Calculated properties

With LAK ΔSCF on r2SCAN geometries, we obtain for an O atom (neighbours In at 2.09 Å (which has 5 O), In at 2.11 Å (6 O), In at 2.17 Å (6 O), In at 2.40 Å (7 O); 3.95 Å from the defect) at interstitial H (charge -1; as H on metal; nearest metals In at 1.8 Å, In at 1.9 Å, Zn at 2.2 Å, Zn at 3.5 Å and In at 3.5 Å) in amorphous In-Zn-O with In:Zn = 5:1 (remark: not checked against measurements; a learned potential made the glass; usually not the lowest form at this charge; without the cell's charged background, about 0.2 eV higher per unit of positive charge) an O 1s core-level binding energy shift relative to the O average in the defect-free film of -0.49 eV.